Computed values

| formula | space group | functional | longitudinal wave velocity of the polycrystalline aggregate [km/s] | transverse acoustic velocity v_T in polycrystalline form [km/s] | Debye temperature Θ_D from the average sound velocity [K] |
|---|---|---|---|---|---|
| tetragonal CrMoNi8 intermetallic | P4/m | PBEsol | 6.482 | 3.399 | 511.6 |
| monoclinic InAl2Ga2PAs4 | Cm | PET-OMAD-S (machine-learned potential) | 4.939 | 2.745 | 318.8 |